Within r2SCAN, Cs1 Sn1 in P42/nmc, no. 137 (temperature: 300, doping: 20) is found to have a conductivity effective mass at an electron concentration of 10²⁰ cm⁻³ and 300 K of 0.60 m₀, a Fermi surface complexity factor at 300 K for an electron concentration of 10²⁰ cm⁻³ of 5.1, a doping-optimised n-type power factor along the most favourable axis at 300 K for a 10 fs scattering time of 16.3 μW/(cm K²), a transport effective mass of holes for p = 10²⁰ cm⁻³ at 300 K of 5.81 m₀, a Fermi surface complexity factor at 300 K for a hole concentration of 10²⁰ cm⁻³ of 1.1 and a doping-optimized p-type power factor along the most favorable axis at 300 K for a 10 fs scattering time of 10.7 μW/(cm K²).
Within r2SCAN with spin-orbit coupling, Ba4 Hf1 O12 Ti3 in R3m, no. 160 (temperature: 300, doping: 20) is found to have a conductivity effective mass at an electron concentration of 10²⁰ cm⁻³ and 300 K of 1.35 m₀, a power factor S²σ at optimal electron doping at 300 K for a relaxation time of 10 fs of 22.8 μW/(cm K²), a doping-optimised n-type power factor along the most favourable axis at 300 K for a 10 fs scattering time of 23.4 μW/(cm K²), a transport effective mass of holes for p = 10²⁰ cm⁻³ at 300 K of 2.10 m₀, a p-type PF_max (300 K, τ = 10 fs) of 34.6 μW/(cm K²) and a doping-optimized p-type power factor along the most favorable axis at 300 K for a 10 fs scattering time of 34.6 μW/(cm K²).
Bi1 I1 O2 Pb1 in P4/mmm, no. 123 (temperature: 300, doping: 20) was studied in r2SCAN with spin-orbit coupling, where its conductivity effective mass at an electron concentration of 10²⁰ cm⁻³ and 300 K equals 0.44 m₀, its power factor S²σ at optimal electron doping at 300 K for a relaxation time of 10 fs equals 3.6 μW/(cm K²), its doping-optimised n-type power factor along the most favourable axis at 300 K for a 10 fs scattering time equals 5.4 μW/(cm K²), its transport effective mass of holes for p = 10²⁰ cm⁻³ at 300 K equals 1.20 m₀, its p-type PF_max (300 K, τ = 10 fs) equals 11.2 μW/(cm K²) and its doping-optimized p-type power factor along the most favorable axis at 300 K for a 10 fs scattering time equals 16.7 μW/(cm K²).
Cs2 Ge4 Mg1 in F-43m, no. 216 (temperature: 300, doping: 20) was studied in r2SCAN, where its conductivity effective mass at an electron concentration of 10²⁰ cm⁻³ and 300 K equals 0.32 m₀, its Fermi surface complexity factor at 300 K for an electron concentration of 10²⁰ cm⁻³ equals 3.3, its doping-optimised n-type power factor along the most favourable axis at 300 K for a 10 fs scattering time equals 7.6 μW/(cm K²), its transport effective mass of holes for p = 10²⁰ cm⁻³ at 300 K equals 2.62 m₀, its Fermi surface complexity factor at 300 K for a hole concentration of 10²⁰ cm⁻³ equals 5.9 and its doping-optimized p-type power factor along the most favorable axis at 300 K for a 10 fs scattering time equals 32.2 μW/(cm K²).
Within r2SCAN with spin-orbit coupling, Cl6 I3 Sb1 in C2/m, no. 12 (temperature: 300, doping: 20) is found to have a conductivity effective mass at an electron concentration of 10²⁰ cm⁻³ and 300 K of 3.49 m₀, a power factor S²σ at optimal electron doping at 300 K for a relaxation time of 10 fs of 4.6 μW/(cm K²), a doping-optimised n-type power factor along the most favourable axis at 300 K for a 10 fs scattering time of 8.5 μW/(cm K²), a transport effective mass of holes for p = 10²⁰ cm⁻³ at 300 K of 26.12 m₀, a p-type PF_max (300 K, τ = 10 fs) of 0.9 μW/(cm K²) and a doping-optimized p-type power factor along the most favorable axis at 300 K for a 10 fs scattering time of 2.3 μW/(cm K²).
Within r2SCAN, Ag1 Pa1 Se3 in Cmcm, no. 63 (temperature: 300, doping: 20) is found to have a conductivity effective mass at an electron concentration of 10²⁰ cm⁻³ and 300 K of 12.24 m₀, a Fermi surface complexity factor at 300 K for an electron concentration of 10²⁰ cm⁻³ of 0.9, a doping-optimised n-type power factor along the most favourable axis at 300 K for a 10 fs scattering time of 18.7 μW/(cm K²), a transport effective mass of holes for p = 10²⁰ cm⁻³ at 300 K of 0.51 m₀, a Fermi surface complexity factor at 300 K for a hole concentration of 10²⁰ cm⁻³ of 1.6 and a doping-optimized p-type power factor along the most favorable axis at 300 K for a 10 fs scattering time of 8.8 μW/(cm K²).